| formula | system | theory | remark | result |
|---|---|---|---|---|
| bare W(110) surface | reaction HfI4 → HfI3* + I* at a full inhibitor layer of (dimethylamino)trimethylsilane (bound by SiMe3(NMe2) → SiC5H14N* + ½ H2; 2.0 per nm²), lateral cell area 1.48 nm², under 10 Pa of gas | transition-state theory on r2SCAN+rVV10 | not checked against measurements; from a constrained structure, not a true saddle; the inhibitors move aside, over an unknown barrier; the rate leaves out the wait in a deeper state, so may be far too fast; the top may be a constrained point on the way into the layer; with estimated vibrations | base-10 logarithm of the per-site net rate in s⁻¹ at 150 °C, assuming no competing reactions 1.5; base-10 logarithm of the per-site net rate in s⁻¹ at 250 °C, assuming no competing reactions 0.9; base-10 logarithm of the per-site net rate in s⁻¹ at 350 °C, assuming no competing reactions 0.5 |
| amorphous HfO2 film surface with an areal OH density of 6.7/nm² | reaction O-H* + Y(MeCp)3 → O-Y(MeCp)2* + MeCpH (Y(MeCp)3 = tris(methylcyclopentadienyl)yttrium) at a full inhibitor layer of aniline (bound by aniline + OH* → C6H6N* + H2O; 4.2 per nm²), less one molecule per cell,, lateral cell area 1.19 nm², under 10 Pa of gas | transition-state theory on rev-vdW-DF2//r2SCAN+rVV10 | not checked against measurements; a surface atom is drawn up, over an unknown barrier; an unconfirmed saddle; one patch of a glass that a learned potential made; with estimated vibrations | base-10 logarithm of the per-site net rate in s⁻¹ at 150 °C, assuming no competing reactions -21.5; base-10 logarithm of the per-site net rate in s⁻¹ at 250 °C, assuming no competing reactions -18.0; base-10 logarithm of the per-site net rate in s⁻¹ at 350 °C, assuming no competing reactions -15.6 |
| amorphous SiO2 with an OH density of 4.1 per nm², holding the product of O-H* + WCl5 → O-WCl4* + HCl | reaction WCl4* + H2 → WHCl3* + HCl, lateral cell area 1.45 nm², under 10 Pa of gas | transition-state theory on optB88-vdW//r2SCAN+rVV10 | not checked against measurements; one patch of a glass that a learned potential made; the precursor's own reaction is doubtful; the saddle may be that of another motion; the slab has a lower form | base-10 logarithm of the per-site net rate in s⁻¹ at 150 °C, assuming no competing reactions -10.3; base-10 logarithm of the per-site net rate in s⁻¹ at 250 °C, assuming no competing reactions -7.2; base-10 logarithm of the per-site net rate in s⁻¹ at 350 °C, assuming no competing reactions -5.2; base-10 logarithm of the per-site net rate in s⁻¹ at 450 °C, assuming no competing reactions -3.8 |
| TiN (100), bare | reaction ZnEt2 → ZnEt* + Et* (ZnEt2 = diethylzinc) at a full inhibitor layer of aniline (bound by aniline → C6H6N* + ½ H2; 4.5 per nm²), less one molecule per cell,, lateral cell area 1.78 nm², under 10 Pa of gas | transition-state theory on r2SCAN+rVV10 | not checked against measurements; its electronic state is in doubt; the product can fall back, so it assumes a further step that takes 1 s; with estimated vibrations | base-10 logarithm of the per-site net rate in s⁻¹ at 150 °C, assuming no competing reactions -2.8; base-10 logarithm of the per-site net rate in s⁻¹ at 250 °C, assuming no competing reactions -4.9; base-10 logarithm of the per-site net rate in s⁻¹ at 350 °C, assuming no competing reactions -6.2 |
| bare Ru(0001) | reaction RuO4 → RuO3* + O* at a full inhibitor layer of (dimethylamino)dimethyl(octyl)silane (bound by SiMe2(nOct)(NMe2) → SiC12H28N* + ½ H2; 1.9 per nm²), 1.57 nm² cell, gas at 10 Pa | transition-state theory on r2SCAN+rVV10 | not checked against measurements; an unconfirmed saddle; the adsorbed precursor is ionized, so this holds only at about one per cell; with estimated vibrations | base-10 logarithm of the per-site net rate in s⁻¹ at 150 °C, assuming no competing reactions 4.3; base-10 logarithm of the per-site net rate in s⁻¹ at 250 °C, assuming no competing reactions 4.3; base-10 logarithm of the per-site net rate in s⁻¹ at 350 °C, assuming no competing reactions 4.2 |
| bare Cu(111) | reaction HfCl4 → HfCl3* + Cl* at a full inhibitor layer of thiophene (bound by thiophene → C4H3S* + ½ H2; 4.7 per nm²), less one molecule per cell,, 1.48 nm² cell, gas at 10 Pa | transition-state theory on rev-vdW-DF2//r2SCAN+rVV10 | not checked against measurements; an unconfirmed saddle; the inhibitors move aside, over an unknown barrier; the product can fall back, so it assumes a further step that takes 1 s; with estimated vibrations | base-10 logarithm of the per-site net rate in s⁻¹ at 150 °C, assuming no competing reactions -10.7; base-10 logarithm of the per-site net rate in s⁻¹ at 250 °C, assuming no competing reactions -11.0; base-10 logarithm of the per-site net rate in s⁻¹ at 350 °C, assuming no competing reactions -11.1 |